When HgIn2S4 (Fd-3m) (at 300 K) is calculated with r²SCAN, the 50% thermal conductivity accumulation frequency is 38 cm-1 and the 90% thermal conductivity accumulation frequency is 141 cm-1.

We ran r2SCAN+U on Ni3VO4(AsO4) (C2/m) (at 300 K) and found that its 50% thermal conductivity accumulation frequency is 73 cm-1 and its 90% thermal conductivity accumulation frequency is 145 cm-1.

When Cs3GdO6Sb2 (P-3m1) (at 600 K) is calculated with r²SCAN, the 50% thermal conductivity accumulation frequency is 34 cm-1 and the 90% thermal conductivity accumulation frequency is 139 cm-1.

We ran r²SCAN on BaO4S (Pnma) (at 300 K) and found that its 50% thermal conductivity accumulation frequency is 45 cm-1 and its 90% thermal conductivity accumulation frequency is 166 cm-1.

When BaHo2O4 (Pnma) (at 600 K) is calculated with r²SCAN, the 50% thermal conductivity accumulation frequency is 57 cm-1 and the 90% thermal conductivity accumulation frequency is 136 cm-1.

When GeO6SeSr (P312) (at 600 K) is calculated with r²SCAN, the 50% thermal conductivity accumulation frequency is 87 cm-1 and the 90% thermal conductivity accumulation frequency is 294 cm-1.

We ran r2SCAN+rVV10 on tetradymite (Bi2STe2) (R-3m) (at 600 K) and found that its 50% thermal conductivity accumulation frequency is 28 cm-1 and its 90% thermal conductivity accumulation frequency is 105 cm-1.

We ran r²SCAN on Ca3MgO4 (Cmmm) (at 300 K) and found that its 50% thermal conductivity accumulation frequency is 93 cm-1 and its 90% thermal conductivity accumulation frequency is 316 cm-1.

We ran r²SCAN on β-CNb2 (at 300 K) and found that its 50% thermal conductivity accumulation frequency is 131 cm-1 and its 90% thermal conductivity accumulation frequency is 208 cm-1.

We ran r2SCAN+U on LiMnPO4 (Cmcm) (at 300 K) and found that its 50% thermal conductivity accumulation frequency is 88 cm-1 and its 90% thermal conductivity accumulation frequency is 202 cm-1.

We ran r²SCAN on boron carbide (B13C2) (at 300 K) and found that its 50% thermal conductivity accumulation frequency is 173 cm-1 and its 90% thermal conductivity accumulation frequency is 334 cm-1.

When Ba5SrTe6 (C2/m) (at 300 K) is calculated with r2SCAN+rVV10, the 50% thermal conductivity accumulation frequency is 46 cm-1 and the 90% thermal conductivity accumulation frequency is 79 cm-1.

We ran r²SCAN on HLa2NTe (I-4m2) (at 600 K) and found that its 50% thermal conductivity accumulation frequency is 59 cm-1 and its 90% thermal conductivity accumulation frequency is 123 cm-1.

When CrEuO6Te (P-31c) (at 300 K) is calculated with r²SCAN, the 50% thermal conductivity accumulation frequency is 68 cm-1 and the 90% thermal conductivity accumulation frequency is 200 cm-1.

When La3S6Sc (Pnnm) (at 300 K) is calculated with r²SCAN, the 50% thermal conductivity accumulation frequency is 49 cm-1 and the 90% thermal conductivity accumulation frequency is 132 cm-1.

When K4Se2SnTe2 (Pnma) (at 300 K) is calculated with r2SCAN+rVV10, the 50% thermal conductivity accumulation frequency is 20 cm-1 and the 90% thermal conductivity accumulation frequency is 57 cm-1.

We ran r2SCAN+rVV10 on IrSbSe4 (C2/m) (at 300 K) and found that its 50% thermal conductivity accumulation frequency is 59 cm-1 and its 90% thermal conductivity accumulation frequency is 114 cm-1.

We ran r²SCAN on CaRuO3 (Cmcm) (at 600 K) and found that its 50% thermal conductivity accumulation frequency is 121 cm-1 and its 90% thermal conductivity accumulation frequency is 403 cm-1.

When Ga2MgO6Te (C2/c) (at 600 K) is calculated with r²SCAN, the 50% thermal conductivity accumulation frequency is 59 cm-1 and the 90% thermal conductivity accumulation frequency is 177 cm-1.

We ran r²SCAN on Y2Ti2O5Se2 (I4/mmm) (at 600 K) and found that its 50% thermal conductivity accumulation frequency is 86 cm-1 and its 90% thermal conductivity accumulation frequency is 341 cm-1.

When CaS3Sn (R-3) (at 600 K) is calculated with r²SCAN, the 50% thermal conductivity accumulation frequency is 41 cm-1 and the 90% thermal conductivity accumulation frequency is 133 cm-1.

When Ba2STe (P63/mmc) (at 600 K) is calculated with r2SCAN+rVV10, the 50% thermal conductivity accumulation frequency is 43 cm-1 and the 90% thermal conductivity accumulation frequency is 85 cm-1.

We ran r²SCAN on Zn2Ge2As3P (C2) (at 300 K) and found that its 50% thermal conductivity accumulation frequency is 48 cm-1 and its 90% thermal conductivity accumulation frequency is 104 cm-1.

We ran r2SCAN+U on LaCrSeO6 (P-31c) (at 600 K) and found that its 50% thermal conductivity accumulation frequency is 81 cm-1 and its 90% thermal conductivity accumulation frequency is 346 cm-1.